DFT results

r2SCAN molecular dynamics gives the recoil ejection of Si from the surface of bare CoSi2(111), ending in a Si-Co-Si trilayer (kick along the outward normal to the Si atom, which has 3 Si-Si and 3 Si-Co bonds to the surface and is outermost, 1.10 nm² cell at 0 K, one trajectory after a recoil of 6.962 eV) a kinetic energy of Si along the surface normal at t = 7.9 fs of 6.35 eV, a kinetic energy of Si along the surface normal at t = 16.46 fs of 5.01 eV, a kinetic energy of Si along the surface normal at t = 24.56 fs of 3.77 eV, a kinetic energy of Si along the surface normal at t = 36.2 fs of 2.37 eV, a kinetic energy of Si along the surface normal at t = 50.89 fs of 1.49 eV and a kinetic energy of Si along the surface normal at t = 66.29 fs of 0.95 eV.